First-principles data

r²SCAN run on AlAuNb [I4mm], neutral aluminum vacancy (V_Al), periodic cell with 27 atoms finished: density of states within about 0.4 eV of the Fermi level = 0.445 states/eV per atom
HSE06 run on BiMoTi2 [P4/mmm], neutral molybdenum on the titanium site (Mo_Ti), periodic cell with 32 atoms finished: density of states within about 0.4 eV of the Fermi level = 0.500 states/eV per atom
HSEsol run on N8Sc3Zr5 [R-3m], neutral scandium vacancy (V_Sc), periodic cell with 32 atoms finished: density of states within about 0.4 eV of the Fermi level = 0.180 states/eV per atom
r²SCAN run on beta-ZrSi [Cmcm], Cd substituting for Zr, 25% Cd finished: density of states within about 0.4 eV of the Fermi level = 0.426 states/eV per atom
r²SCAN run on Hf3ZrC2Te2 [P3m1], neutral Zr vacancy, 32-atom cell finished: density of states within about 0.4 eV of the Fermi level = 0.263 states/eV per atom
BEEF-vdW run on Ga3B15P16O2 [Cm], middle pair finished: density of states within about 0.4 eV of the Fermi level = 0.018 states/eV per atom
LDA run on Sc4MoAl3 [Fmmm] (remark: doubtful: the average over energy may be far from the value at the Fermi level itself, and can even change the other way) finished: density of states within about 0.4 eV of the Fermi level = 0.681 states/eV per atom
HSE06+D3(BJ) run on S2Se4Sn2Ta [P3m1] finished: density of states within about 0.4 eV of the Fermi level = 0.177 states/eV per atom
TM run on Al2Co2Cu [I4/mmm] finished: density of states within about 0.4 eV of the Fermi level = 0.665 states/eV per atom, spin polarisation near the Fermi level = -48.36 %, largest spin moment on one atom = 1.268 μB
WC run on AlGaIrMn2PtRh2 [I2_12_12_1] finished: density of states within about 0.4 eV of the Fermi level = 0.392 states/eV per atom, spin polarisation near the Fermi level = 36.70 %, largest spin moment on one atom = 3.549 μB
HISS run on CSi5 [P2/m] finished: density of states within about 0.4 eV of the Fermi level = 0.027 states/eV per atom
optB86b-vdW run on Al11Co [P-3m1] finished: density of states within about 0.4 eV of the Fermi level = 0.482 states/eV per atom, spin polarisation near the Fermi level = -7.97 %, largest spin moment on one atom = 0.547 μB
GGA-PBEsol run on La2ScPt4Ga3 [P-4m2], neutral Ga-on-Pt antisite (site 2 of 3), 30-atom cell finished: density of states within about 0.4 eV of the Fermi level = 0.660 states/eV per atom
HISS run on Au3Pt2Y3 [P31m], gadolinium on the yttrium site (Gd_Y), 1 in every 9 substituted finished: density of states within about 0.4 eV of the Fermi level = 0.449 states/eV per atom, spin polarisation near the Fermi level = 1.99 %, net spin moment of the cell = 7.316 μB, largest spin moment on one atom = 7.093 μB
optB88-vdW run on C2Hf3N3Ti2 [Imm2], neutral hafnium vacancy (V_Hf) (site 3 of 3), periodic cell with 50 atoms finished: density of states within about 0.4 eV of the Fermi level = 0.243 states/eV per atom
OFR2 run on Al5Ge [Cmmm] finished: density of states within about 0.4 eV of the Fermi level = 0.404 states/eV per atom
GGA-PBEsol run on YZr2Ni9 [R-3m] finished: density of states within about 0.4 eV of the Fermi level = 1.012 states/eV per atom, shear modulus (Hill average) = 75.77 GPa, Young's modulus (Hill average) = 199.6 GPa, elastic constant C11 = 291.4 GPa, elastic constant C12 = 139.6 GPa, elastic constant C13 = 116.5 GPa
HISS run on CuLa2NiSi4 [Amm2], neutral silicon on the nickel site (Si_Ni), periodic cell with 32 atoms finished: density of states within about 0.4 eV of the Fermi level = 0.208 states/eV per atom
GGA-PBEsol run on zirconium monosulfide [P4/nmm], gold on the zirconium site (Au_Zr), 1 in every 16 substituted finished: density of states within about 0.4 eV of the Fermi level = 0.542 states/eV per atom
GGA-PBEsol run on Al3AsSb2 [Cmcm] finished: density of states within about 0.4 eV of the Fermi level = 0.334 states/eV per atom, shear modulus (Hill average) = 22.33 GPa, Young's modulus (Hill average) = 60.62 GPa, highest zone-centre vibration of the computed cell = 327.7 cm⁻¹, energy of mixing from AlAs and AlSb in the P63/mmc structure = 9.613 meV/atom, Poisson's ratio (Hill average) = 0.358
GGA-PBEsol run on AlAu2Ca [P6_3/mmc], hafnium on the calcium site (Hf_Ca), 1 in every 8 substituted finished: density of states within about 0.4 eV of the Fermi level = 0.387 states/eV per atom
LDA run on Ni2Si2Zr [I4/mmm] finished: density of states within about 0.4 eV of the Fermi level = 0.607 states/eV per atom
r²SCAN run on MnPt9Sn2 [P4/mmm] finished: density of states within about 0.4 eV of the Fermi level = 0.572 states/eV per atom, spin polarisation near the Fermi level = 11.89 %, largest spin moment on one atom = 4.242 μB
GGA-PBEsol run on Al3PdRh2Zr3 [P31m], manganese on the rhodium site (Mn_Rh), 1 in every 6 substituted finished: density of states within about 0.4 eV of the Fermi level = 0.556 states/eV per atom